Formula	Case	Functional	Remark	Core-level C 1s binding-energy shift (relative to C bonded to H, 2 C and Hf in gaseous HfCp2Cl2) [eV]	Initial-state part of the C 1s shift (relative to C bonded to H, 2 C and Hf in gaseous HfCp2Cl2) [eV]	Final-state (screening) part of the C 1s shift (relative to C bonded to H, 2 C and Hf in gaseous HfCp2Cl2) [eV]
α-cristobalite SiO2(101) with 4.9 single silanols per nm²	C atom (in a molecule with no bond to the surface; bonded to H, 2 C and Hf; one of 10 alike) of intact adsorbed HfCp2Cl2, coverage 0.61 per nm²	r²SCAN ΔSCF on r²SCAN+rVV10 geometries	not checked against measurements	-0.03	0.48	-0.51